{"compound": "GaP", "space_group": "F-43m", "system": "antiphase boundary on (110), after sliding sideways from the ideal structure, under 3% compressive strain along the plane's normal, counting the work against that constant stress, repeated every 28 Å", "method": "r²SCAN", "remark": "not checked against measurements", "computed band gap of the perfect crystal [eV]": 1.575}
{"compound": "OH overlayer on θ-CuAl2(001) with Al termination", "system": "slab cell with a surface area of 1.46 nm²", "method": "rev-vdW-DF2", "remark": "not checked against measurements; the surface itself rearranges; lies above a mixture of thinner and denser layers in rev-vdW-DF2", "mean formation energy per adsorbate at 5.5 per nm², against H2O(g) and H2(g) [eV]": -1.50, "mean formation energy per adsorbate at 8.2 per nm², against H2O(g) and H2(g) [eV]": -1.58}
{"compound": "bcc Ta Σ33(118)[1-10] STGB", "method": "r²SCAN", "largest interstitial site radius, taken to the nearest atomic centre rather than the atom's surface [angstrom]": 2.07}
{"compound": "Ru self-diffusion along the Σ7 (21-30)[0001] symmetric tilt grain boundary in hcp Ru", "method": "RPBE", "remark": "the same calculation in r2SCAN missed its lab check; may depend on the cell's width", "diffusion barrier of the Ru self-interstitial along [4-510] [eV]": 2.64}
{"compound": "Ti at the Σ13 (320)[001] symmetric tilt grain boundary in fcc Cu", "system": "substituting for Cu, 1.45 solute atoms per nm²", "method": "LAK + Landauer transport", "remark": "the same calculation in r2SCAN missed its lab check on pure metals' clean boundaries; may not be converged", "ΔγGB (specific resistance change from the clean GB) [fΩ m²]": 0.224, "RA product [fΩ m²]": 0.344, "mean electron reflection probability [%]": 28.6, "G/A (Landauer) [×10¹⁵ S/m²]": 0.8303}
{"compound": "gas-phase oxidative addition of CH4 to RhCl(CO) to form RhH(CH3)Cl(CO)", "method": "transition-state theory with Eckart tunneling on PW6B95-D3(BJ)//ωB97X-D3(BJ)", "remark": "the same calculation in ωB97M-V missed its lab check on rates; needs a change of spin, so may be far slower; may be far slower at low pressure", "log10 of the high-pressure-limit rate constant (cm³ molecule⁻¹ s⁻¹) for the singlet pathway at 100 °C": -13.9, "log10 of the high-pressure-limit rate constant (cm³ molecule⁻¹ s⁻¹) for the singlet pathway at 200 °C": -13.6, "log10 of the high-pressure-limit rate constant (cm³ molecule⁻¹ s⁻¹) for the singlet pathway at 300 °C": -13.3, "log10 of the high-pressure-limit rate constant (cm³ molecule⁻¹ s⁻¹) for the singlet pathway at 400 °C": -13.0}
{"compound": "alpha-quartz silica", "system": "Ge-for-Si substitution complexed with a P-for-Si substitution, charge 0, spin 1/2, about C1 symmetry, nucleus: Si with 4 O at 1.60 to 1.62 Å, 3.19 Å from the atom with the most spin", "method": "HSE06", "remark": "this charge is never the stable one; the isotropic part lacks core polarization", "isotropic hyperfine constant a(²⁹Si) [MHz]": -31.6, "b(²⁹Si) (A∥ = a + 2b) [MHz]": -1.76}
{"compound": "Ag", "space_group": "Fm-3m", "system": "vanadium (V, which isn't a vacancy) on Ag's site", "method": "PBEsol", "remark": "this method missed its lab check", "Ω_rel [Å^3]": -0.8, "slope of the defect formation energy versus biaxial strain in the (111) plane (tensile positive) [meV/%]": 7, "strain derivative of the defect formation energy under uniaxial tension along [100] [meV/%]": 1}
{"compound": "ZrO2", "space_group": "P42/nmc", "system": "Ni on Zr's site, with the pure elements as reservoirs", "method": "HSE06", "remark": "a hybrid suits this metal reservoir poorly; not checked against measurements", "defect formation enthalpy with the Fermi energy at midgap [eV]": 7.88, "favored charge state for the Fermi level at the gap center [e]": -2, "E_form at the VBM (q = +4) [eV]": 3.92, "E_form at the VBM (q = +3) [eV]": 5.18, "E_form at the VBM (q = -1) [eV]": 11.69, "E_form at the VBM (q = -2) [eV]": 13.62}
{"compound": "polar Pca2₁ phase of ZrO2 with 9.38 cat.% Mg and compensating vacancies on 4.69% of O sites", "system": "no applied stress, one quasirandom Zr29Mg3O61 supercell, single-domain homogeneous reversal, Pbcm-mediated, O crossing from one side of the cation planes to the other", "method": "HSE06 on r²SCAN+rVV10 geometries", "remark": "a more distorted form of the stress-free polar phase is lower", "computed band gap (at the transition state) [eV]": 4.7}
{"compound": "substitutional O at the Ni site 0.5 Å below the Ni/Si-terminated NiSi(111) surface", "system": "off-site relaxation of O, indices for a cell with b < a < c", "method": "BEEF-vdW on rescaled rev-vdW-DF2 geometries", "remark": "the same calculation in rev-vdW-DF2 missed its lab check on pure metals; reference state: a whole plane shifted sideways, so it may depend on the slab's size", "E_seg (vs. equivalent site 4.0 Å deep, negative when this site is preferred) [eV]": -1.95}
{"compound": "gas-phase silylation reaction BCl3 + Si2H6 → BCl2SiH3 + SiH3Cl", "method": "ωB97X-D3(BJ)", "entropy of activation at 298 K and 1 bar (singlet pathway, from separated reactants) [J/(mol K)]": -167.8, "ZPE correction to the singlet barrier height measured from the isolated reactants [kJ/mol]": 8.9}